According to rev-vdW-DF2//r²SCAN+rVV10, Pt(MeCp)Me3 adsorbed on bare β-Si3N4(0001) (coverage 0.67 per nm², intact) (remark: not checked against measurements; partly dissociated, with a bond stretched by over 18%; the surface is metastable, as it has a lower form; at best metastable, as a reacted form is lower in r2SCAN+rVV10) has an adsorption energy (negative if bound) of -2.07 eV.

At the RPBE//rev-vdW-DF2 level, Ir(MeCp)(cod) adsorbed on Ir(100) (cod: 1,5-cyclooctadiene) (remark: the same calculation in rev-vdW-DF2 missed its lab check) shows an adsorption energy (negative if bound) of 0.10 eV and a formation energy (against Ir(s), CH4(g) and H2(g)) of 16.95 eV.